ωB97M-V//ωB97X-D3(BJ) gives gaseous MnCp(CO)2(PH3) (name: dicarbonyl(cyclopentadienyl)(phosphine)manganese) a Mn 3d component of the MO hosting the attached electron after dissociation of the anion of 38 %, a C 2p component of the MO hosting the attached electron after dissociation of the anion of 36 %, an O 2p component of the MO hosting the attached electron after dissociation of the anion of 20 %, an excess-electron MO character beyond the occupied free-atom AO shells in the dissociated anion of 4 % and an RMS orbital radius r$_{rms}$ of the additional electron in the fragmented negative ion of 1.9 Å.